Computed values

Calculations on a 3-atom Ni cluster on Ru(0001), with a full layer of H in fcc hollows (putative global minimum, including any reaction with the surface) with RPBE (remark: the same calculation in r2SCAN+rVV10 missed its lab check; it reacts with the surface, and a lower structure may well be missing) yield an energy gain per atom on clustering of isolated adatoms (positive if clustering is favorable) of 0.75 eV, a formation energy per atom relative to the bulk metal of 0.55 eV and a per-atom atomization energy of the supported cluster, to free atoms and the bare surface of 3.58 eV.
Calculations on the dissociative attachment process e + SiI$_{4}$ → I + SiI$_{3}$⁻ in the gas phase with ωB97M-V//ωB97X-D3(BJ) (remark: not checked against measurements) yield a reaction threshold energy from thermochemistry at 0 K of -0.57 eV.
Calculations on the reaction AlCl3 → AlCl2* + Cl* on bare W(110) (1.13 nm² cell, gas at 10 Pa) with transition-state theory on optB88-vdW//r2SCAN+rVV10 (remark: r2SCAN+rVV10 missed its lab check on sticking probabilities; an upper limit; no saddle was found) yield a decadic logarithm of the reaction probability per incident molecule at 250 °C of 0.0.
Calculations on Pt on Si's site in diamond cubic Si in Fd-3m (net spin 1 μB at charge +1 and 0 μB at charge 0) with HSE06 + one-dimensional multiphonon theory (remark: the spin is unsure; the carrier changes its orbital on the way; from an extrapolated curve; such values missed their lab check badly, and real capture can be far faster) yield a σ$_{p}$ (direct multiphonon, 300 K, q = 0) of 2.6e-15 cm², a σ$_{p}$ (direct multiphonon, 150 K, q = 0) of 1.1e-15 cm², a σ$_{p}$ (direct multiphonon, 450 K, q = 0) of 3.7e-15 cm², a hole capture coefficient C$_{p}$ at 300 K by direct multiphonon capture, initial charge state 0 of 4.1e-08 cm³/s and a local Arrhenius activation energy of the cross-section for capturing a hole at charge 0, near 300 K of 0.03 eV.
Calculations on wz-GaN with a cation-site Gd concentration of 25% (fully relaxed, single Ga$_{36}$Gd$_{12}$N$_{48}$ SQS) with DFT-r2SCAN (remark: not checked against measurements) yield a piezoelectrically stiffened longitudinal sound velocity along the c axis of 6.30 km s⁻¹.
With PBE0-D3(BJ)//ωB97X-D3(BJ), we obtain for gaseous HfCl2(NH2) (name: amidodichlorohafnium) (remark: not checked against measurements) a vertical IE of 7.34 eV, an AIE of 7.08 eV, an EA_v of 0.73 eV, an adiabatic electron affinity of 0.82 eV and an E(neutral) − E(anion) at the anion's equilibrium geometry of 1.06 eV.
Calculations on a Ga atom (bonded to 4 O at 1.81 to 1.86 Å) in a-In-Ga-O (cation ratio In:Ga = 2:1) (defect-free, melt-quenched sample 2) with DFT-r2SCAN (remark: such values missed their lab check; a learned potential made the glass) yield a C_Q (e²qQ/h) of ⁷¹Ga of 12.7 MHz and an electric field gradient asymmetry parameter of 0.74.
With optB88-vdW//r2SCAN+rVV10, we obtain for MoCl5 adsorbed on a full inhibitor layer of bis(dimethylamino)dimethylsilane (bound by SiMe2(NMe2)2 + H* → SiC4H12N* + C2H7N; 1.8 per nm²) on amorphous Al$_{2}$O$_{3}$ film surface with an areal OH density of 7.2/nm² (1.11 nm² supercell) (remark: not checked against measurements; it binds more strongly between the inhibitors; one patch of a glass that a learned potential made; the slab has a lower form) a molecular E$_{ads}$, negative for exothermic adsorption of -0.84 eV.